{"formula": "TiGeSi", "sg": "No. 63", "xc": "r2SCAN meta-GGA", "dNN(Ge–Ge) [angstrom]": 2.54, "dNN(Si–Si) [angstrom]": 2.54, "distance between the nearest titanium and germanium atoms [angstrom]": 2.62}
{"formula": "Sm(CN2)Cl", "sg": "No. 11", "xc": "r2SCAN meta-GGA", "distance between the nearest carbon and nitrogen atoms [angstrom]": 1.21, "distance between the nearest samarium and nitrogen atoms [angstrom]": 2.47, "distance between the nearest samarium and chlorine atoms [angstrom]": 2.92}
{"formula": "SrPa2PuO8", "sg": "No. 119", "xc": "r2SCAN meta-GGA", "distance between the nearest protactinium and oxygen atoms [angstrom]": 2.30, "distance between the nearest plutonium and oxygen atoms [angstrom]": 2.35, "distance between the nearest strontium and oxygen atoms [angstrom]": 2.47}
{"formula": "NiFeBr6", "sg": "C2/m", "xc": "r2SCAN+U+rVV10", "distance between the nearest nickel and bromine atoms [angstrom]": 2.48, "distance between the nearest iron and bromine atoms [angstrom]": 2.51}
{"formula": "Er2Co(SO4)2(TeO3)2", "sg": "No. 2", "xc": "r2SCAN+U", "distance between the nearest sulfur and oxygen atoms [angstrom]": 1.47, "distance between the nearest tellurium and oxygen atoms [angstrom]": 1.88, "distance between the nearest cobalt and oxygen atoms [angstrom]": 2.06, "distance between the nearest erbium and oxygen atoms [angstrom]": 2.22}
{"formula": "Sr5Pt3", "sg": "No. 130", "xc": "r2SCAN meta-GGA", "distance between the nearest strontium and platinum atoms [angstrom]": 3.08}
{"formula": "Tl2AsF5", "sg": "No. 63", "xc": "r2SCAN+rVV10", "distance between the nearest arsenic and fluorine atoms [angstrom]": 1.79, "distance between the nearest thallium and fluorine atoms [angstrom]": 2.72}
{"formula": "CaSmCuO3Cl", "sg": "P4/nmm", "xc": "r2SCAN+U", "distance between the nearest copper and oxygen atoms [angstrom]": 1.95, "distance between the nearest samarium and oxygen atoms [angstrom]": 2.29, "distance between the nearest calcium and oxygen atoms [angstrom]": 2.47, "distance between the nearest copper and chlorine atoms [angstrom]": 2.71}
{"formula": "KCuZrS3", "sg": "Cmcm", "xc": "r2SCAN meta-GGA", "distance between the nearest copper and sulfur atoms [angstrom]": 2.28, "distance between the nearest zirconium and sulfur atoms [angstrom]": 2.59, "distance between the nearest potassium and sulfur atoms [angstrom]": 3.17}
{"formula": "Hg2Mo2TeO9", "sg": "No. 14", "xc": "r2SCAN meta-GGA", "distance between the nearest molybdenum and oxygen atoms [angstrom]": 1.70, "distance between the nearest tellurium and oxygen atoms [angstrom]": 1.88, "distance between the nearest mercury and oxygen atoms [angstrom]": 2.16}
{"formula": "Tl2Ag2F7", "sg": "No. 65", "xc": "r2SCAN meta-GGA", "distance between the nearest thallium and fluorine atoms [angstrom]": 2.26, "distance between the nearest silver and fluorine atoms [angstrom]": 2.49}
{"formula": "Pd4Zn2GaSn", "sg": "No. 123", "xc": "r2SCAN meta-GGA", "distance between the nearest palladium and gallium atoms [angstrom]": 2.64, "distance between the nearest palladium and zinc atoms [angstrom]": 2.64, "distance between the nearest palladium and tin atoms [angstrom]": 2.76}
{"formula": "La2Mg16In", "sg": "R3m", "xc": "r2SCAN meta-GGA", "dNN(Mg–Mg) [angstrom]": 2.95, "distance between the nearest magnesium and indium atoms [angstrom]": 2.97, "distance between the nearest lanthanum and indium atoms [angstrom]": 3.45, "distance between the nearest lanthanum and magnesium atoms [angstrom]": 3.59}
{"formula": "Na3PaGe2S6", "sg": "No. 12", "xc": "r2SCAN meta-GGA", "distance between the nearest protactinium and sulfur atoms [angstrom]": 2.65, "distance between the nearest germanium and sulfur atoms [angstrom]": 2.71, "distance between the nearest sodium and sulfur atoms [angstrom]": 2.88}
{"formula": "Sr6ZnBi2", "sg": "P-62m", "xc": "r2SCAN+rVV10", "distance between the nearest strontium and zinc atoms [angstrom]": 3.36, "distance between the nearest strontium and bismuth atoms [angstrom]": 3.39}
{"formula": "KBrF4 (potassium tetrafluorobromate)", "sg": "No. 140", "xc": "r2SCAN meta-GGA", "distance between the nearest bromine and fluorine atoms [angstrom]": 1.92, "distance between the nearest potassium and fluorine atoms [angstrom]": 2.73}
{"formula": "Cd2RuF8", "sg": "No. 12", "xc": "r2SCAN meta-GGA", "distance between the nearest ruthenium and fluorine atoms [angstrom]": 1.92, "distance between the nearest cadmium and fluorine atoms [angstrom]": 2.18}
{"formula": "Ba5SiSb2", "sg": "No. 62", "xc": "r2SCAN+rVV10", "distance between the nearest barium and silicon atoms [angstrom]": 3.20, "distance between the nearest barium and antimony atoms [angstrom]": 3.56}
{"formula": "Sr2Mn(OH)6", "sg": "No. 14", "xc": "r2SCAN+U", "distance between the nearest oxygen and hydrogen atoms [angstrom]": 0.97, "distance between the nearest manganese and oxygen atoms [angstrom]": 2.12, "distance between the nearest strontium and oxygen atoms [angstrom]": 2.52}
{"formula": "Mo3Al2Si4", "sg": "No. 5", "xc": "r2SCAN meta-GGA", "distance between the nearest molybdenum and silicon atoms [angstrom]": 2.52, "dNN(Si–Si) [angstrom]": 2.54, "distance between the nearest aluminum and silicon atoms [angstrom]": 2.55}
{"formula": "Y8CP3S4", "sg": "No. 166", "xc": "r2SCAN meta-GGA", "distance between the nearest yttrium and carbon atoms [angstrom]": 2.59, "distance between the nearest yttrium and phosphorus atoms [angstrom]": 2.75, "distance between the nearest yttrium and sulfur atoms [angstrom]": 2.80}
{"formula": "C12H16Br2CuN4O4", "sg": "No. 14", "xc": "r2SCAN+rVV10", "distance between the nearest hydrogen and bromine atoms [angstrom]": 2.33}
{"formula": "Tl4PbSe3", "sg": "No. 130", "xc": "r2SCAN+rVV10", "distance between the nearest lead and selenium atoms [angstrom]": 2.84, "distance between the nearest thallium and selenium atoms [angstrom]": 3.01}
{"formula": "C10H12CdO8", "sg": "No. 15", "xc": "r2SCAN+rVV10", "distance between the nearest hydrogen and oxygen atoms [angstrom]": 0.98, "distance between the nearest hydrogen and carbon atoms [angstrom]": 1.08, "distance between the nearest carbon and oxygen atoms [angstrom]": 1.26, "distance between the nearest cadmium and oxygen atoms [angstrom]": 2.20}
{"formula": "RbRhF4", "sg": "C2/c", "xc": "r2SCAN meta-GGA", "distance between the nearest rhodium and fluorine atoms [angstrom]": 1.97, "distance between the nearest rubidium and fluorine atoms [angstrom]": 2.76}
{"formula": "YbCu3Mn4O12", "sg": "Im-3", "xc": "r2SCAN+U", "distance between the nearest manganese and oxygen atoms [angstrom]": 1.92, "distance between the nearest copper and oxygen atoms [angstrom]": 1.95, "distance between the nearest ytterbium and oxygen atoms [angstrom]": 2.51}
{"formula": "SrCu2Sb2O4Se2", "sg": "No. 139", "xc": "r2SCAN+rVV10", "distance between the nearest antimony and oxygen atoms [angstrom]": 2.08, "distance between the nearest copper and selenium atoms [angstrom]": 2.42, "distance between the nearest strontium and oxygen atoms [angstrom]": 2.52}
{"formula": "NiIr2", "sg": "Pnma", "xc": "r2SCAN meta-GGA", "distance between the nearest nickel and iridium atoms [angstrom]": 2.61, "dNN(Ir–Ir) [angstrom]": 2.62}
{"formula": "ScAgZnGa", "sg": "F-43m", "xc": "r2SCAN meta-GGA", "distance between the nearest silver and zinc atoms [angstrom]": 2.80, "distance between the nearest scandium and gallium atoms [angstrom]": 2.80, "distance between the nearest scandium and zinc atoms [angstrom]": 2.80}
{"formula": "Fe3CoAl4", "sg": "P4/mmm", "xc": "r2SCAN meta-GGA", "distance between the nearest cobalt and aluminum atoms [angstrom]": 2.44, "distance between the nearest iron and aluminum atoms [angstrom]": 2.56}
{"formula": "Mn2Co2NiPtAl2", "sg": "P-4m2", "xc": "r2SCAN meta-GGA", "distance between the nearest manganese and cobalt atoms [angstrom]": 2.49, "distance between the nearest manganese and nickel atoms [angstrom]": 2.49, "distance between the nearest cobalt and aluminum atoms [angstrom]": 2.51, "distance between the nearest platinum and aluminum atoms [angstrom]": 2.56}
{"formula": "La3Cu2Ag", "sg": "No. 123", "xc": "r2SCAN meta-GGA", "distance between the nearest lanthanum and copper atoms [angstrom]": 3.15, "distance between the nearest lanthanum and silver atoms [angstrom]": 3.30}